Computed values

| Compound | Symmetry | Method | Result | expt. |
|---|---|---|---|---|
| GaNbZr(001) | #139 | r2SCAN meta-GGA | r²SCAN adsorption energy of F -2.315 eV | - |
| perovskite erbium ferrite | - | r2SCAN meta-GGA | ρ 8.20 g/cm3; decomposition energy (negative if stable) -3 meV atom⁻¹ | density = 8.08 g/cm³ (orthorhombic perovskite) |